* hexagonal La2O3, nearest-neighbor F_O–Ge_La pair, charge -1, spin 1/2, on the O site with 4 La at a mean 2.39 Å, about C1 symmetry, nucleus: F with 3 La at 2.45 to 2.50 Å and 2 O at 2.79 to 2.80 Å, part of the defect, 3.21 Å from the atom with the most spin: HSE06 (remark: this charge is never the stable one) Voronoi atomic spin population ρ 0.006 electrons, Np↑ − Np↓ in the atom's PAW sphere 0.001 electrons
* gaseous TeF2, name: tellurium difluoride: binary-encounter-Bethe (BEB) theory on G0W0 levels//ωB97X-D3(BJ) (remark: not checked against measurements) electron collisional ionisation rate coefficient in a Maxwellian plasma with kT_e = 2 eV 2.5e-16 m³/s, electron collisional ionisation rate coefficient in a Maxwellian plasma with kT_e = 3 eV 1.7e-15 m³/s, electron collisional ionisation rate coefficient in a Maxwellian plasma with kT_e = 5 eV 9.3e-15 m³/s, electron collisional ionisation rate coefficient in a Maxwellian plasma with kT_e = 10 eV 4.6e-14 m³/s
* amorphous oxide with a metal composition of In:Ga:Zn = 5:1:6, O atom (bonded to 3 In; 3.11 Å from the defect) at an O vacancy holding two H (charge +2; as one H on metal and a hydroxyl; the missing O was bonded to 2 In and 1 Ga; nearest metals Ga at 1.8 Å, In at 2.3 Å, In at 2.4 Å, Zn at 3.4 Å and Zn at 3.7 Å): r²SCAN (remark: not checked against measurements; a learned potential made the glass; without the cell's charged background, about 0.2 eV higher per unit of positive charge; with the core hole its sign may differ) O 1s XPS binding energy shift (initial-state approximation) referenced to the mean of all O sites in the defect-free film -0.08 eV, initial-state O 1s core-level binding energy shift relative to the same atom in the defect-free structure 0.03 eV
* gas-phase oxidative addition Mo(EtCp)2 + H2O → MoH(EtCp)2(OH): ωB97X-D3(BJ) entropy of the singlet transition state relative to the separated reactants at 298 K and 1 bar -172.5 J/(mol K), vibrational zero-point component of Δ‡H on the singlet PES referenced to the separated reactants 2.4 kJ mol⁻¹
* HfO2 (space group Pca21), interstitial O, net spin 0 μB at charge +2 and 1 μB at charge +1, in a metastable form at charge +1: HSE06 (remark: a lower electronic state was found; one charge is never the lowest (negative U); such energies were too low in their lab check) vertical optical emission energy, conduction band to defect, charge +2 before capture 0.57 eV, optical ionization energy (vertical) for hole detrapping from charge +2 5.52 eV
* a-Al2O3/1L-MoS2 heterostructure, O atom (bonded to 3 Al at 1.81 to 1.92 Å; 2.6 Å from the defect's centre; 3.2 Å into the amorphous Al2O3 from the interface) at an O dangling bond (backed by two Al) with F in place of the O (charge 0; 2.0 Å into the amorphous Al2O3 from the interface) in a stack: r2SCAN ΔSCF on HSE06+D3(BJ) geometries (remark: atoms' shifts narrowly missed their lab check; one small model of the interface) O 1s BE shift vs. the same atom without the defect 0.14 eV
* 13.1 F atoms nm⁻² on initially bare Si0.5Ge0.5(100) with p(2×2) buckled dimers, A = 1.23 nm² per surface cell: r2SCAN+rVV10 (remark: a rebuilt layer, which a real surface needn't reach; from a provisional projection; one random arrangement of the alloy) avg. ICOHP of intact Si–Ge/Si–Si back bonds, before modification, surface Si binding 1 added F -5.27 eV, mean back-bond ICOHP after the modification step for surface silicon bearing 1 added F (intact bonds to germanium and silicon only) -5.46 eV
* hexagonal CdS, Gd_Cd, at the chemical-potential limit giving the lowest formation energy, Δμ(Gd) = -3.68 eV, Δμ(Cd) = 0 eV (elemental references): r2SCAN+rVV10 with HSE06 band edges + a hydrogenic model with r2SCAN's band mass (remark: the guest's 4f shell is frozen; not checked against measurements) E_form at the VBM (q = 0) 1.45 eV
* polar orthorhombic ZrO2 (space group 29) with cation-site Mg at 6.25% and compensating O vacancies on 3.12% of the O sublattice, uniform switching through the tetragonal structure, (001) film, ε_biax = 0%, one quasirandom Zr30Mg2O62 cell: r2SCAN+rVV10 (remark: the polar phase is strongly distorted) volume per cation site at the transition state 33.78 Å³, computed E_gap (at the transition state) 4.33 eV
* amorphous oxide with a metal composition of In:Ga:Zn = 10:1:1, O atom (bonded to 4 In; 3.53 Å from the defect) at interstitial H (charge +1; as a hydroxyl; nearest metals In at 2.6 Å, Ga at 2.7 Å, In at 2.7 Å, In at 3.3 Å and In at 3.4 Å): LAK on r2SCAN geometries (remark: such values missed their lab check; a learned potential made the glass; includes a lasting rearrangement of the glass) NQCC C_Q for ¹⁷O -2.55 MHz
* SiF4 + CH3CH2OH → SiF3OCH2CH3 + HF (gas-phase protonolysis): transition-state theory with Eckart tunneling on ωB97M-V//ωB97X-D3(BJ) (remark: this method missed its lab check on rates) decadic logarithm of the reaction rate constant in cm³ per molecule per second at 100 °C in the high-pressure limit -24.1, decadic logarithm of the reaction rate constant in cm³ per molecule per second at 200 °C in the high-pressure limit -22.1, decadic logarithm of the reaction rate constant in cm³ per molecule per second at 300 °C in the high-pressure limit -20.7, decadic logarithm of the reaction rate constant in cm³ per molecule per second at 400 °C in the high-pressure limit -19.7
* cubic Sc2O3, nearest-neighbor N_O–V_Sc pair, energetically preferred configuration in each charge state: r²SCAN (remark: the supercell may bias an open shell's anisotropy; not checked against measurements) minimum dE_f/dε over defect orientations for biaxial tensile strain in the (001) plane, q = +1, EF at the VBM -35 meV/%, largest (most positive) strain derivative of the formation energy among defect orientations, (001) biaxial tension, charge state +1, Fermi level at the valence band maximum 36 meV/%, minimum ∂E_form/∂ε over orientations, uniaxial tension along [110] with lateral relaxation, charge state +1, Fermi level at Ev -20 meV/%, max ∂E_form/∂ε for [110] uniaxial stress, tension positive, maximum taken over orientations, charge state q = +1, εF = VBM 50 meV/%
* β-Si3N4(0001) with 6.0 Si-H and 6.0 NH per nm², recoil ejection of H from the surface, kick along the outward normal to the H atom, which has 1 H-N bond to the surface and lies 0.37 Å below the highest atom, 1.50 nm² cell at 0 K: r2SCAN molecular dynamics (remark: not checked against measurements) estimated outward translational energy of the desorbed H atom after a recoil of 5.23 eV 0.16 eV, estimated outward translational energy of the desorbed H atom after a recoil of 7.047 eV 2.07 eV
* Pt/Cl/Si(100)-(2×1) (single Pt adatom, one Cl per dimer atom): r2SCAN+rVV10 (remark: this method missed its lab check on barriers; the adatom is metastable, as it's lower once it enters or rearranges the surface; it may sink or react before it hops) lowest-barrier direction's hop activation energy 0.284 eV, ΔE_hop, second easiest direction 1.005 eV
* 5-fold site of α-AlF3(01-12), ligand transfer F* + SiHCl(CH3)2 → H* + SiFCl(CH3)2, which hands H to a top Al atom (originally bonded to 5 F), A = 1.92 nm² per surface cell: r2SCAN+rVV10 (remark: this method missed its lab check on barriers; a lower path may exist) barrier height measured from the adsorbed state 2.09 eV, TS energy relative to separated reactants 1.00 eV, activation energy of the reverse reaction, measured from the adsorbed products 0.09 eV
* AlAs (F-43m) with Ge on 3.12% of the As sites (6.8×10²⁰ cm⁻³), periodic array of neutral dopants, at the undoped r2SCAN lattice, no spin-orbit coupling: HSE06 on r2SCAN geometries (remark: this method missed its lab check) optical m* (undoped host, RBA, same hole density p) 0.531 m₀, unscreened ħω_p (undoped host, rigid bands, same hole concentration) 1.33 eV